Computed values

crystal & symmetry & system & method & remark & result \\
\hline
GeP$_2$Se$_6$ & R3 & calculated at 300 K & r²SCAN+rVV10 & - & κ$_L$,a 3.5 W m-1 K-1; κ$_L$ along b 3.5 W m-1 K-1; phonon thermal conductivity parallel to c 0.90 W m-1 K-1 \\
Na$_2$Cu$_2$TeO$_6$ & C2/m & calculated at 300 K & DFT (r2SCAN) & - & lattice contribution to the thermal conductivity 6.8 W m-1 K-1; k$_L$ (no isotope scattering) 6.9 W m-1 K-1; lattice thermal conductivity κ$_L$ for 100 nm grains 4.7 W m-1 K-1; thermal diffusivity due to phonons 2.6 mm²/s; C$_V$ per unit volume 2.65 MJ/(m³ K); heat-capacity-weighted anharmonic linewidth (% of frequency) 1.8 \\
Zn4InGaO7 & P63/mmc & at 300 K & DFT (r2SCAN) & - & lattice contribution to the thermal conductivity 23 W m-1 K-1; k$_L$ (no isotope scattering) 25 W m-1 K-1; lattice thermal conductivity κ$_L$ for 100 nm grains 12 W m-1 K-1; thermal diffusivity due to phonons 8.4 mm²/s; C$_V$ per unit volume 2.78 MJ/(m³ K); heat-capacity-weighted anharmonic linewidth (% of frequency) 1.2 \\
A-type Tm$_2$SiO$_5$ & - & calculated at 600 K & DFT (r2SCAN) & - & lattice contribution to the thermal conductivity 2.1 W m-1 K-1; k$_L$ (no isotope scattering) 2.1 W m-1 K-1; lattice thermal conductivity κ$_L$ for 100 nm grains 1.8 W m-1 K-1; thermal diffusivity due to phonons 0.68 mm²/s; C$_V$ per unit volume 3.09 MJ/(m³ K); heat-capacity-weighted anharmonic linewidth (% of frequency) 4.2 \\
Ga$_2$SeS$_2$ & I4$_1$md & calculated at 600 K & r²SCAN+rVV10 & - & lattice contribution to the thermal conductivity 1.9 W m-1 K-1; k$_L$ (no isotope scattering) 1.9 W m-1 K-1; lattice thermal conductivity κ$_L$ for 100 nm grains 1.2 W m-1 K-1; thermal diffusivity due to phonons 1.1 mm²/s; C$_V$ per unit volume 1.66 MJ/(m³ K); heat-capacity-weighted anharmonic linewidth (% of frequency) 3.3 \\
TiAl3-type Pd$_3$In & I4/mmm & calculated at 600 K & DFT (r2SCAN) & metallic, and in good metals electrons carry most of the heat; by r2SCAN, their part is 170 W/(m K) at 300 K; the lattice part leaves out scattering by electrons, so may be too high & lattice contribution to the thermal conductivity 2.9 W m-1 K-1; k$_L$ (no isotope scattering) 3.0 W m-1 K-1; lattice thermal conductivity κ$_L$ for 100 nm grains 2.7 W m-1 K-1; thermal diffusivity due to phonons 1.1 mm²/s; C$_V$ per unit volume 2.57 MJ/(m³ K); heat-capacity-weighted anharmonic linewidth (% of frequency) 5.5 \\
ZnS & P6$_3$mc & calculated at 600 K & DFT (r2SCAN) & - & lattice contribution to the thermal conductivity 11 W m-1 K-1; k$_L$ (no isotope scattering) 11 W m-1 K-1; lattice thermal conductivity κ$_L$ for 100 nm grains 5.7 W m-1 K-1; thermal diffusivity due to phonons 5.2 mm²/s; C$_V$ per unit volume 2.06 MJ/(m³ K); heat-capacity-weighted anharmonic linewidth (% of frequency) 4.0 \\
Na$_4$ScSbO$_6$ & C2 & calculated at 600 K & DFT (r2SCAN) & - & lattice contribution to the thermal conductivity 2.5 W m-1 K-1; k$_L$ (no isotope scattering) 2.5 W m-1 K-1; lattice thermal conductivity κ$_L$ for 100 nm grains 2.1 W m-1 K-1; thermal diffusivity due to phonons 0.77 mm²/s; C$_V$ per unit volume 3.29 MJ/(m³ K); heat-capacity-weighted anharmonic linewidth (% of frequency) 4.8 \\
Gd$_3$SbO$_7$ & Cmcm & calculated at 300 K & DFT (r2SCAN) & - & κ$_L$,a 1.8 W m-1 K-1; κ$_L$ along b 1.6 W m-1 K-1; phonon thermal conductivity parallel to c 2.7 W m-1 K-1 \\
Sr4SeS3 & C2/m & at 600 K & r²SCAN+rVV10 & - & lattice contribution to the thermal conductivity 3.6 W m-1 K-1; k$_L$ (no isotope scattering) 3.6 W m-1 K-1; lattice thermal conductivity κ$_L$ for 100 nm grains 2.6 W m-1 K-1; thermal diffusivity due to phonons 2.4 mm²/s; C$_V$ per unit volume 1.46 MJ/(m³ K); heat-capacity-weighted anharmonic linewidth (% of frequency) 2.6 \\
Zn$_2$Sn$_2$As$_3$N & C2 & calculated at 600 K & DFT (r2SCAN) & - & κ$_L$,a 4.7 W m-1 K-1; κ$_L$ along b 4.4 W m-1 K-1; phonon thermal conductivity parallel to c 4.4 W m-1 K-1 \\
Ba2ScSbO6 & Fm-3m & at 300 K & DFT (r2SCAN) & - & lattice contribution to the thermal conductivity 8.9 W m-1 K-1; k$_L$ (no isotope scattering) 9.0 W m-1 K-1; lattice thermal conductivity κ$_L$ for 100 nm grains 5.5 W m-1 K-1; thermal diffusivity due to phonons 3.7 mm²/s; C$_V$ per unit volume 2.42 MJ/(m³ K); heat-capacity-weighted anharmonic linewidth (% of frequency) 1.5 \\
NiMn$_2$O$_6$ & P$\bar{3}$1m & calculated at 300 K & r²SCAN+U & - & lattice contribution to the thermal conductivity 14 W m-1 K-1; k$_L$ (no isotope scattering) 15 W m-1 K-1; lattice thermal conductivity κ$_L$ for 100 nm grains 9.5 W m-1 K-1; thermal diffusivity due to phonons 4.5 mm²/s; C$_V$ per unit volume 3.24 MJ/(m³ K); heat-capacity-weighted anharmonic linewidth (% of frequency) 1.1 \\
BaZn$_2$Si$_2$O$_7$ & Cmcm & calculated at 600 K & DFT (r2SCAN) & - & κ$_L$,a 1.9 W m-1 K-1; κ$_L$ along b 1.1 W m-1 K-1; phonon thermal conductivity parallel to c 1.6 W m-1 K-1 \\
BaSrAs4 & Pm & at 300 K & r²SCAN+rVV10 & metallic, and in good metals electrons carry most of the heat; the lattice part leaves out scattering by electrons, so may be too high & lattice contribution to the thermal conductivity 2.5 W m-1 K-1; k$_L$ (no isotope scattering) 2.5 W m-1 K-1; lattice thermal conductivity κ$_L$ for 100 nm grains 1.9 W m-1 K-1; thermal diffusivity due to phonons 1.7 mm²/s; C$_V$ per unit volume 1.48 MJ/(m³ K); heat-capacity-weighted anharmonic linewidth (% of frequency) 1.9 \\
ordered Sr$_{0.25}$Ca$_{0.75}$Se & P4/mmm & calculated at 300 K & r²SCAN+rVV10 & - & κ$_L$,a 12 W m-1 K-1; κ$_L$ along b 12 W m-1 K-1; phonon thermal conductivity parallel to c 8.0 W m-1 K-1 \\